Q: What does r²SCAN+rVV10 give for CO<sub>2</sub> adsorbed on a bare MgO(100) slab (coverage 0.71 per nm², intact)?
A: The deformation energy of the surface is 0.73 eV, the deformation energy of the adsorbate is 2.07 eV, the interaction energy of the deformed adsorbate and surface is -3.60 eV, the nonlocal dispersion term of the adsorption energy is -0.18 eV, the zero-point energy change on adsorption is 0.06 eV and the highest harmonic wavenumber of the adsorbate is 1739 cm-1.

Task: estimate the rev-vdW-DF2 result for Ir_2/Gr (lowest form found, unreacted with the surface) (remark: the same calculation in r2SCAN+rVV10 missed its lab check).
Answer: binding energy per atom against isolated adatoms (positive if bound) 1.65 eV, energy to detach one atom as an isolated adatom 3.30 eV, energy per atom relative to the bulk metal 4.54 eV and binding energy per atom against free atoms (positive if bound) 3.17 eV